Computed values

Rb<sub>2</sub>LiIrI<sub>6</sub> [P-3m1, no. 164] / LDA (remark: doubtful) / hole conductivity effective mass (directional harmonic mean): 1.967 mₑ
VCu<sub>3</sub> [P4/mmm, no. 123] / HSE06 / atomic volume: 12.2 A^3/atom
Fr2K4I4BrCl [Cm] / AM05 (remark: doubtful) / hole conductivity effective mass (directional harmonic mean): 1.891 mₑ
CaMgBiH [P4/nmm] / SevenNet-l3i5 (machine-learned potential) / enthalpy of formation: -0.49 eV atom⁻¹